DFT results

r2SCAN+SOC gives RbBaSrTlI6 [R3] a formation enthalpy of -1.80 eV atom⁻¹.

DD-RSH-CAM predicts that LuBiV₂O₈ [I4̄, no. 82] has a calculated min. direct gap of 4.312 eV.

DFT-r2SCAN predicts that Mg₅S₃SeTe [Imm2, no. 44] (+4.5% shear strain between [100] and [010]) has a nearest-neighbor distance averaged over all atoms of 2.513 Å, a distance from tellurium to the closest atom in its first coordination shell of 2.736 Å and a longest Te bond length in the first coordination shell of 2.736 Å.

DFT-HSE06 gives RbBaHgAs [F4̄3m, no. 216] a density of 6.044 g/cm³, a nearest-neighbor distance averaged over all atoms of 3.543 Å, an a of 8.181 Å and an average of the 8 shortest interatomic distances from the Rb site of 3.543 Å.

rVV10 predicts that WHfSe₃Te [P3m1, no. 156] (on the lattice of WTiSe3Te) has a DOS within ~0.4 eV of E_F of 0.391 states/eV per atom.

DFT-PBEsol gives CdHgZn₄S₄Se₂ [Cm, no. 8] a polycrystalline shear modulus in the Voigt-Reuss-Hill approximation of 25.85 GPa, a Young's modulus (Voigt–Reuss–Hill average) of 68.78 GPa, a highest zone-center phonon frequency of the computed cell of 313.3 cm^-1, a formation energy referenced to the Imm2 phases of HgZn₂S₂Se and CdZn₂S₂Se of -0.252 meV/atom, a Poisson's ratio (Voigt–Reuss–Hill average) of 0.330 and a longitudinal wave velocity of the polycrystalline aggregate of 4.335 km/s.

DFT-r2SCAN gives YCrO₃ [R3̄c, no. 167] (on the lattice of LaCrO3) a magnetic moment of 0.60 Bohr magnetons per atom.

r2SCAN+SOC predicts that Na2YBiSe4 [P2/m] has a mean atomic volume of 26.4 A^3/atom.

DFT (LDA) predicts that BaCaPtO₃ [C2/m, no. 12] (remark: doubtful: it includes the strain energy of another functional's geometry) has a formation enthalpy of -2.38 eV atom⁻¹.

DFT-r2SCAN gives Sn₃Ge₂SiN₈ [R3m, no. 160] (at 6 GPa) a calculated min. direct gap of 1.309 eV.

DFT-r2SCAN gives La₂B₂O₄SeS [Cm, no. 8] an ε(0) of 9.4.

r2SCAN0 gives In₂GaAlAs₄ [I4̄, no. 82] (on the lattice of In2GaAlP4) a calculated min. direct gap of 2.786 eV.

PET-OMAD-S (machine-learned potential) predicts that Ge₈SnSi [Cm, no. 8] has a formation enthalpy of 0.02 eV atom⁻¹.

DFT (LDA) gives SnPbSi [P3m1, no. 156] (on the lattice of SnGeSi) (remark: without LO-TO splitting) a highest optical phonon frequency at Γ of 525 cm^-1.

DFT-r2SCAN predicts that PbCd₂SeTe₂ [Cm, no. 8] (-0.75% uniaxial strain along [010]) has a longest Te bond length in the first coordination shell of 3.102 Å and a mean strain normal to the load axis of 0.250 %.

r2SCAN+rVV10 gives Ti2Cu4Ni2B [I4/mmm] a DOS within ~0.2 eV of E_F of 1.044 states/eV per atom.